compound & space group & case & theory & remark & electron effective mass [m0] \\
\hline
indium trifluoride (InF₃) & Pm-3m, no. 221 & - & DFT (PBE) & - & 0.41 \\
Ge2SbAlSe5 & P3m1 & - & rev-vdW-DF2 & - & 0.24 \\
B4N3P & Cm & +0.75% biaxial strain in the (001) plane & GFN1-xTB (tight binding) & - & 2.15 \\
Al₃B₅N₈ & Cm, no. 8 & uniaxial strain ε = -1% along [100] & PBEsol+D3(BJ) & - & 0.40 \\
GaB₂PAs₂ & P3m1, no. 156 & - & DFT (r2SCAN) & - & 0.32 \\
Sr3MgHF7 & Amm2 & - & revPBE+D3(BJ) & - & 1.40 \\
SnSiGeO6 & P1 & +2.4% biaxial strain in the (010) plane & DFT (PBEsol) & - & 0.47 \\
WSSe & P3m1, no. 156 & (0001)-plane biaxial strain: +2.4% & PBE+D3(BJ) & - & 0.42 \\
ordered ZrS₁.₂₅Se₀.₇₅ & - & two-dimensional (2D) nanosheet, +3.2% in-plane biaxial strain & DFT (PBEsol) & doubtful & 0.53 \\
Sr2SnTiO6 & P4/mmm & - & DFT (PBE) & doubtful & 0.68 \\
Pb2SnHf3O9 & P4/mmm & - & DFT (PBE) & doubtful & 0.26 \\
Cd₆ZnS₇ & Cm, no. 8 & sheared by +3.38% between the [100] and [010] axes & DFT (PBEsol) & - & 0.12 \\
In2SeS & - & sheet & DFT (LDA) & - & 0.20 \\
Cd₂Zn₃S₄Se & R3m, no. 160 & - & WC & - & 0.14 \\
Y₂InN₃ & Immm, no. 71 & - & MS2 & - & 0.39 \\
YIn₃Al₂N₆ & Cm, no. 8 & - & PBE+D2 & - & 0.16 \\